Calculated properties

r²SCAN run on Co2NiPd8 (No. 12) finished: Co local moment = 2.31 μB, Ni local moment = 1.16 μB